Simulation summary

At the optB86b-vdW on r²SCAN geometries level, dissolved La in Ni₂Si in Pnma, orthorhombic (chemical potentials bounded by the elemental phases or spontaneous vacancy formation, competing compounds not considered) (remark: the same calculation in r2SCAN missed its lab check; this route is in doubt) shows an activation energy for Ni-vacancy-mediated diffusion at equilibrium under Ni-rich conditions, referenced to the most stable site of 4.31 eV and an equilibrium Ea for Ni-vacancy-assisted diffusion from the ground-state site, Si-rich of 1.09 eV.